SnSi3C2Ge2 in Pm, In atom occupying a Sn lattice site (In_Sn) (site 1 of 2), sublattice concentration 1/4
functional: HSE06
DOS near EF (about ±0.4 eV): 0.076 states/eV per atom

Ti3Ta2NbRu6 in P4mm, neutral Ti vacancy (site 1 of 3), 24-atom cell
functional: N12
DOS near EF (about ±0.4 eV): 0.670 states/eV per atom

In4AlN5 in Cm, neutral missing N atom (v_N) (site 1 of 5), calculated in a cell of 30 atoms
functional: AK13
calculated largest Eg near the Fermi energy: 1.758 eV
calculated energy gap between occupied and unoccupied states: 0.000 eV

CuCo2Te4 in I41/amd, Br atom occupying a Te lattice site (Br_Te), sublattice concentration 1/16
functional: r2SCAN
DOS near EF (about ±0.4 eV): 0.338 states/eV per atom